First-principles data

* Ce3Pt4Ge2Si2 (Immm): MS-B86bl (remark: doubtful: it includes the strain energy of another functional's geometry) formation enthalpy -1.07 eV atom⁻¹
* Ag2Te2Se (C2/m): PBEsol formation enthalpy 0.03 eV atom⁻¹
* Pd3Pb4 (R-3m): vdW-DF2 formation enthalpy -0.21 eV atom⁻¹
* MnRuCl6 (C2/m): rev-vdW-DF2 formation enthalpy -0.83 eV atom⁻¹
* Ag7Cu (Pmmm): PBEsol formation enthalpy 0.04 eV atom⁻¹
* BeCu3O4 (P-43m): r²SCAN formation enthalpy -1.10 eV atom⁻¹
* IrNiP (P4/nmm): HSE06 (remark: doubtful: it includes the strain energy of another functional's geometry) formation enthalpy -0.56 eV atom⁻¹
* D1a WNi4: rev-vdW-DF2 (remark: doubtful: it includes the strain energy of another functional's geometry) formation enthalpy -0.12 eV atom⁻¹
* YRu3AlP (P-6m2): PBEsol formation enthalpy -0.56 eV atom⁻¹
* Mo2WGe2 (P4/mbm): PET-OMat-S (machine-learned potential) formation enthalpy 0.17 eV atom⁻¹
* SiPtGe (Pnma): r²SCAN formation enthalpy -0.25 eV atom⁻¹
* Al2B3N3P2 (I-4m2): PBEsol formation enthalpy -0.47 eV atom⁻¹